DFT results

With r2SCAN, we obtain for Cr2FePt9 (space group P4/mmm) a log moment slope with log volume of 0.57 and a hydrostatic bulk modulus of 243 GPa.

With r2SCAN, we obtain for Ti2Au2In intermetallic (space group P4/mbm) a log moment slope with log volume of 2.05 and a hydrostatic bulk modulus of 129 GPa.

Calculations on Ca2CoPtN (calcium cobalt platinum nitride) (space group P4/mmm) with r2SCAN yield a log moment slope with log volume of 0.77 and a hydrostatic bulk modulus of 86.5 GPa.

With r2SCAN, we obtain for CrMnRh4Al2 (space group P4/mmm) a log moment slope with log volume of 0.54 and a hydrostatic bulk modulus of 202 GPa.

With r2SCAN, we obtain for LaScGe (lanthanum scandium germanide) (space group P4/nmm) a log moment slope with log volume of 0.65 and a hydrostatic bulk modulus of 63.3 GPa.

With r2SCAN, we obtain for TiCo4Ga5 intermetallic (space group P4/mmm) a log moment slope with log volume of 3.19 and a hydrostatic bulk modulus of 162 GPa.

With r²SCAN+U, we obtain for rutile MoO2 (space group P42/mnm) a log moment slope with log volume of 0.52 and a hydrostatic bulk modulus of 242 GPa.

Calculations on Fe3Ir (space group Immm) with r2SCAN yield a log moment slope with log volume of 0.49 and a hydrostatic bulk modulus of 212 GPa.

Calculations on MnFeB3 (manganese iron boride) (space group Cmcm) with r2SCAN yield a log moment slope with log volume of 1.44 and a hydrostatic bulk modulus of 219 GPa.

With r2SCAN, we obtain for NbCoRu intermetallic (space group P6_3/mmc) a log moment slope with log volume of 6.09 and a hydrostatic bulk modulus of 248 GPa.

Calculations on Ba8NiAu2 (space group C2/m) with r²SCAN+rVV10 yield a log moment slope with log volume of -0.09 and a hydrostatic bulk modulus of 12.0 GPa.

Calculations on Sr3FeSn2O9 (strontium iron tin oxide) (space group P-3m1) with r²SCAN+U yield a log moment slope with log volume of 0.37 and a hydrostatic bulk modulus of 159 GPa.